crystal & space group & theory & result \\
\hline
Sr4Zn4Ge19 & I-43m & r2SCAN meta-GGA & modulus of rigidity 39 GPa; E 97 GPa \\
Ti₄ErGd₃O₁₄ & R-3m, No. 166 & r2SCAN meta-GGA & volume per atom 12 Å3/atom \\
CuBa₄Li₃P₄ & P6₃/mmc, No. 194 & r²SCAN+rVV10 & volume per atom 25 Å3/atom \\
V₈In₆NiCdO₃₂ & P2/m, No. 10 & r²SCAN+U & calculated band-gap energy 1.4 eV \\